Compound	Space group	System	Theory	Result
trigonal Zr₃Fe₂Cu₂P₄	P3̄m1, trigonal	substitutional tantalum impurity at the zirconium site (next to 6 Cu and 6 P), 1 of 9 replaced	DFT (PBEsol)	electronic DOS in a window of about ±0.4 eV centered on the Fermi energy 0.497 states/eV per atom
tetragonal Ti₂Nb₂CN₃	P4mm, tetragonal	-	PET-OMat-S (machine-learned potential)	volume 10.5 Å3/atom
orthorhombic Ga₄AlN₅	Imm2, orthorhombic	substitutional carbon impurity at the nitrogen site (next to 4 Ga), 1 of 25 replaced	r2SCAN meta-GGA	cell parameter a 3.163 Å; b-axis length 15.86 Å; c-axis lattice parameter 4.478 Å; mean dopant–neighbour distance over the 4 closest atoms 1.952 Å; atomic volume change ΔΩ/Ω_0 0.475 %
tetragonal Rb₂PBr₅(100)	I4mm, tetragonal	15.4 Å slab	DFT (PBEsol)	IP 5.82 eV